| Formula | System | Functional | Remark | Result |
|---|---|---|---|---|
| CoCl adsorbed on Si-terminated CoSi2(111) precovered with 8.1 Cl per nm² | 1.12 nm² cell | rev-vdW-DF2 | the layer rearranges into a higher form than its reference, and a lower one may exist | minimum bond length from adsorbed-species cobalt to surface silicon 2.26 Å; shortest cobalt-cobalt bond from adsorbate to surface 2.65 Å; intra-adsorbate Co–Cl bond length 2.09 Å |
| Co(tmeda)Cl2 adsorbed on Co/Si-terminated CoSi(100) | tmeda: tetramethylethylenediamine | rev-vdW-DF2 | - | minimum bond length from adsorbed-species cobalt to surface silicon 2.19 Å; shortest cobalt-cobalt bond from adsorbate to surface 2.59 Å; minimum bond length from adsorbed-species nitrogen to surface cobalt 2.21 Å; minimum bond length from adsorbed-species chlorine to surface cobalt 2.23 Å; d_max(C-N) within the adsorbate 1.49 Å; adsorbate C–C bond length 1.52 Å |